Calculated properties

With r²SCAN+rVV10, we obtain for the (1 1 -1) facet of CsTl3Sn4S6 (cesium thallium tin sulfide) (space group P21, #4) an E_surf of 0.35 J/m2.
Calculations on the (0 0 1) facet of MnAlSi (manganese aluminum silicide) (space group P4/nmm, #129) with DFT-r2SCAN yield an E_vac − EF of 4.80 eV.
With Boltzmann equation in r²SCAN+rVV10, with Te's mass set to 32.1, we obtain for ordered SiTe0.5S1.5 (space group C2, #5) (temperature: 300, mass of: Te, mass: 32.1) an average lattice thermal conductivity at 300 K (BTE, r2SCAN) with the atomic mass of one element changed of 10.22 W/m-K, a maximum directional κL at 300 K from the r2SCAN phonon Boltzmann transport equation with one element's mass modified of 12.39 W/m-K, a lattice thermal conductivity along the least conductive direction at 300 K (BTE, r2SCAN, one element's atomic mass modified) of 8.81 W/m-K, a r2SCAN-BTE phonon thermal conductivity anisotropy factor (highest/lowest direction) at 300 K after changing the atomic mass of one element of 1.41, an isotopically pure average lattice thermal conductivity at 300 K (r2SCAN, BTE, one element's mass changed) of 10.40 W/m-K and a r²SCAN BTE mode-averaged phonon linewidth normalized by frequency at 300 K with mass substitution on one element of 0.65 %.
Calculations on intermetallic Cu4CdSn (space group P63mc, #186) with DFT-r2SCAN yield a modulus of rigidity of 35 GPa and a Young's modulus of 95 GPa.